Computed values

With SevenNet-0 (machine-learned potential), we obtain for Os2CoGe (space group F-43m) a lowest zone-center optical phonon frequency (negative if imaginary) of -102.6 cm⁻¹.